RbKMgCl4 in I4mm, cadmium incorporated on the magnesium sublattice (CdMg), sublattice concentration 1/5 / DD-RSH-CAM / calculated largest energy gap near the Fermi level 8.161 eV / calculated energy gap between occupied and unoccupied states 8.161 eV
MgZn7SSe7 in Cm / DFT (PBEsol) / calculated largest energy gap near the Fermi level 1.440 eV / calculated energy gap between occupied and unoccupied states 1.440 eV
Mo3S5Te, freestanding sheet / hybrid DFT (HSE06) / calculated largest energy gap near the Fermi level 2.162 eV / calculated energy gap between occupied and unoccupied states 2.162 eV
Al3B2As5 in I-4m2 / hybrid DFT (HSE06) / calculated largest energy gap near the Fermi level 1.255 eV / calculated energy gap between occupied and unoccupied states 1.255 eV